Calculated properties

## orthorhombic CaPdIn$_{4}$ (Cmcm, orthorhombic)
DFT-LDA results
remark: doubtful: it includes the strain energy of another functional's geometry
enthalpy of formation: -0.50 eV/atom

## orthorhombic ordered PbSn$_{2}$Mg$_{0.5}$Cd$_{0.5}$Te$_{4}$ (Fmmm, orthorhombic)
r²SCAN results
enthalpy of formation: -0.42 eV/atom

## orthorhombic BeCd$_{3}$Se$_{2}$Te$_{2}$ (Pmm2, orthorhombic)
r²SCAN results
enthalpy of formation: -0.60 eV/atom

## tetragonal PCl$_{5}$ (phosphorus pentachloride) (P4/nmm, tetragonal)
rev-vdW-DF2 results
enthalpy of formation: -0.68 eV/atom
experiment: PCl5 (P4/n): formation enthalpy -443.5 kJ/mol (298 K)

## tetragonal Zr$_{2}$VSi$_{2}$ (P4/mbm, tetragonal)
DFT-LDA results
remark: doubtful: it includes the strain energy of another functional's geometry
enthalpy of formation: -0.81 eV/atom

## SrCaPd2Ga4Si2 (C2)
rev-vdW-DF2 results
remark: doubtful: it includes the strain energy of another functional's geometry
enthalpy of formation: -0.57 eV/atom

## InAlSb2 (P63mc)
mBEEF results
remark: doubtful: it includes the strain energy of another functional's geometry
enthalpy of formation: 0.01 eV/atom

## trigonal Zr$_{2}$N$_{2}$Te (P-3m1, trigonal)
PET-OMAD-S (machine-learned potential) results
enthalpy of formation: -1.57 eV/atom